Computed values

## C6H2Cl3OTl [C2/c]
r2SCAN+rVV10 results
electron density of states mass: 2.0 m_e
effective density of conduction states at 300 K: 7.2e+19 per cm³
distance to the next conduction band: 0.00 eV
hole mass: 11 m_e
hole density of states mass: 9.0 m_e
effective density of valence states at 300 K: 6.8e+20 per cm³

## CsF₆LiRh [P312]
r2SCAN results
hole mass (in the ab plane): 26 m_e
hole mass (along c): 25 m_e

## Ba₂N₃V [Cmce]
r2SCAN results
nearest neighbours (V–N): 1.76 Å
nearest neighbours (Ba–N): 2.80 Å

## GaRhRuTi [F-43m]
r2SCAN results
bulk over shear modulus: 1.88
longitudinal sound speed: 6.39 km/s
transverse sound speed: 3.56 km/s
mean sound speed: 3.97 km/s
Debye temperature: 492 K
minimum lattice thermal conductivity: 1.3 W/(m K)

## Ag₄AuPd₇ [P-1]
r2SCAN results
plasma frequency: 3.57 eV
rms Fermi velocity: 3.37 ×10⁵ m/s
resistivity times mean free path: 16.1 ×10⁻¹⁶ Ω m²
lowest plasma frequency: 3.15 eV
highest plasma frequency: 4.06 eV
resistivity times mean free path along best axis: 14.3 ×10⁻¹⁶ Ω m²

## AgAs₃Pt₄Sr₂ [P-4m2]
r2SCAN results
interband ε2 (3 eV): 12
interband ε2 (5 eV): 5.8

## Ba2CuMgV2F14 [C2/c]
r2SCAN+U results
electrons per atom (filled shells, F 2p): 5.7
band centre from the valence band top (filled shells, F 2p): -4.74 eV

## CdRb₂SnTe₄ [I-42m]
r2SCAN+rVV10 results
hole mass (in the ab plane): 0.81 m_e
hole mass (along c): 1.1 m_e

## S₃TeTl₃ [C2/m]
r2SCAN+rVV10 results
electrons per atom (filled shells, S 3p): 4.5
band centre from the Fermi level (filled shells, S 3p): -2.77 eV

## Ni₃Y₄Zn [Pmm2]
r2SCAN results
bulk modulus: 75 GPa

## Cs₂LiSb₂Sc [Ibam]
r2SCAN+rVV10 results
quadrupole coupling size (Li): 0.082 MHz
highest NQR line (Li): 0.043 MHz
field gradient Vzz (Sc): 2.39 ×10²¹ V/m²
field gradient's asymmetry (Sc): 0.89
quadrupole coupling size (Sc): 12.7 MHz
highest NQR line (Sc): 2.49 MHz

## MnPdSc₂ [P4/mmm]
r2SCAN results
energy of formation: -0.5 eV/atom

## Ba₅In₂Sn₅ [C2/m]
r2SCAN results
electrons per atom (filled shells, Ba 5p): 6.0
band centre from the Fermi level (filled shells, Ba 5p): -14.02 eV
electrons per atom (filled shells, In 5s): 1.3
band centre from the Fermi level (filled shells, In 5s): -5.56 eV
electrons per atom (filled shells, In 5p): 2.2
band centre from the Fermi level (filled shells, In 5p): -2.86 eV

## ullmannite-type IrSbSe
HSE06 results
calculated least direct gap: 2.06 eV
calculated band gap with spin-orbit coupling: 1.82 eV
calculated least direct gap with spin-orbit coupling: 1.96 eV

## Li [Fm-3m]
r2SCAN results
mean Bader charge (Li): 0.83 e

## RbO3 [P21/c]
r2SCAN results
electrons per atom (filled shells, Rb 4p): 6.0
band centre from the valence band top (filled shells, Rb 4p): -9.49 eV
electrons per atom (filled shells, O 2p): 4.0
band centre from the valence band top (filled shells, O 2p): -3.82 eV

## Ag₂LaSn [P6₃/mmc]
r2SCAN results
states at the Fermi level per eV per atom of its element (La 5d): 1.52
states at the Fermi level per eV per atom of its element (La 4f): 0.12
states at the Fermi level per eV per atom of its element (Ag 4d): 0.086
states at the Fermi level per eV per atom of its element (Sn 5s): 0.024
states at the Fermi level per eV per atom of its element (Sn 5p): 0.85

## Nb2B [I4/mcm]
r2SCAN results
interband ε2 (3 eV): 19
interband ε2 (5 eV): 12

## B₂InLuO₆ [R-3]
r2SCAN results
mean Bader basin volume (Lu): 11.8 Å³
mean Bader basin volume (In): 11.4 Å³
mean Bader basin volume (B): 1.5 Å³
mean Bader basin volume (O): 13.8 Å³

## ErPd₂Si₂ [I4/mmm]
r2SCAN results
permittivity at 633 nm (ε1): -5.6
permittivity at 633 nm (ε2): 12

## Ca₂SnTe₄ [Pnma]
r2SCAN+rVV10 results
mean Bader basin volume (Ca): 15.0 Å³
mean Bader basin volume (Sn): 25.8 Å³
mean Bader basin volume (Te): 51.0 Å³

## Ir₄La₂Si₃Zn [P-4m2]
r2SCAN results
interband ε2 (3 eV): 15
interband ε2 (5 eV): 8.2

## DyPS₄ [I4₁/acd]
r2SCAN results
distance to the next valence band: 0.00 eV

## CoNaNbS₃ [P2₁/m]
HSE06 results
calculated band gap: 0.9 eV